Calculated properties

Q: What does r²SCAN+rVV10 give for the polar orthorhombic Pca21 phase of Hf0.5Zr0.5O2 codoped with nitrogen on 1.56% and fluorine on 1.56% of the anion sites (cell relaxed to zero stress, single Hf16Zr16O62NF SQS, all units switched together through Pbcm, oxygen penetrating the cation planes) (remark: not checked against measurements)?
A: The polarization reversal barrier is 146.6 meV per formula unit, the energy of the polarization-reversed state with respect to the starting state, for a fixed dopant arrangement is 2.4 meV per formula unit and the spontaneous polarization Ps (half the switched charge along c) is 66.7 μC cm⁻².